| crystal | symmetry | system | theory | remark | result |
|---|---|---|---|---|---|
| Ti3Ag3Au | Cmmm | -1.6% biaxial strain in the (010) plane | PET-OMat-S (machine-learned potential) | - | strain-induced change in total energy 4.530 meV per atom; ⟨σ∥⟩ (tension positive) -2.552 GPa |
| ordered Hf0.25Zr0.75P | P-3m1, trigonal | [11-20]–[1-100] shear strain: +2.25% | PET-MAD-S 1.6 (machine-learned potential) | - | strain-induced change in total energy 1.617 meV per atom; shearing stress (τ) 1.326 GPa |
| B2 CsBr | - | (110) in-plane biaxial strain of -2.4% | PBEsol | - | strain-induced change in total energy 4.982 meV per atom; ⟨σ∥⟩ (tension positive) -0.904 GPa |
| chromium germanide (Cr3Ge) | Fm-3m, cubic | (111) in-plane biaxial strain of -1% | LDA | doubtful | strain-induced change in total energy 3.211 meV per atom; ⟨σ∥⟩ (tension positive) -4.576 GPa |
| SnPbCd2Br4I4 | P-1, triclinic | (100) in-plane biaxial strain of +0.75% | rVV10 | - | strain-induced change in total energy 0.425 meV per atom; ⟨σ∥⟩ (tension positive) 0.259 GPa |
| Ir-Pt-Ni-Al compound IrPtNi3Al5 | P4mm, tetragonal | (001) in-plane biaxial strain of -1.2% | SevenNet-l3i5 (machine-learned potential) | - | strain-induced change in total energy 1.002 meV per atom; ⟨σ∥⟩ (tension positive) -1.082 GPa |
| MgHg3S4 | R3m | +1.6% biaxial strain in the (0001) plane | r2SCAN | - | strain-induced change in total energy 3.757 meV per atom; ⟨σ∥⟩ (tension positive) 1.516 GPa |
| In2Al4P3Sb3 | P3m1, trigonal | (0001) in-plane biaxial strain of -1% | PET-MAD-S 1.6 (machine-learned potential) | - | strain-induced change in total energy 1.995 meV per atom; ⟨σ∥⟩ (tension positive) -1.223 GPa |
| ordered As2Te1.5S1.5 | Cm, monoclinic | (001) in-plane biaxial strain of +1.2% | MACE-MPA-0+D3(BJ) (machine-learned potential) | - | strain-induced change in total energy 1.133 meV per atom; ⟨σ∥⟩ (tension positive) 0.586 GPa |
| magnesium vanadium oxide (MgV5O12) | C2, monoclinic | +2% axial strain in the [100] direction | MACE-MPA-0 (machine-learned potential) | - | strain-induced change in total energy 0.881 meV per atom; σ_uniaxial (tensile > 0) 1.007 GPa |
| alpha-Ga2O3 | - | [0001]–[11-20] shear strain: +2.25% | GFN1-xTB (tight binding) | - | strain-induced change in total energy 0.124 meV per atom; shearing stress (τ) 0.175 GPa |
| Na6AsPS8 | Pm, monoclinic | -2% axial strain in the [001] direction | PBEsol | - | strain-induced change in total energy 0.493 meV per atom; σ_uniaxial (tensile > 0) -0.272 GPa |
| BaTl2Se2O8 | R-3m, rhombohedral | [0001]–[11-20] shear strain: +3.6% | PET-OMAD-S (machine-learned potential) | - | strain-induced change in total energy 0.863 meV per atom; shearing stress (τ) 0.449 GPa |
| calcium magnesium gold phosphide (Ca3Mg2Au2P4) | P-3m1, trigonal | [0001]–[1-100] shear strain: +3.6% | PET-OMAD-S (machine-learned potential) | - | strain-induced change in total energy 3.118 meV per atom; shearing stress (τ) 1.334 GPa |
| Ga5Al3TeSe7 | P3m1 | -2.25% biaxial strain in the (0001) plane, other dimensions held | PET-OMat-S+D3(BJ) (machine-learned potential) | - | strain-induced change in total energy 9.311 meV per atom; ⟨σ∥⟩ (tension positive) -2.767 GPa |
| lead zirconium tin oxide (Pb2ZrSnO6) | Pm, monoclinic | (001) in-plane biaxial strain of -0.75% | r2SCAN | - | strain-induced change in total energy 1.377 meV per atom; ⟨σ∥⟩ (tension positive) -1.822 GPa |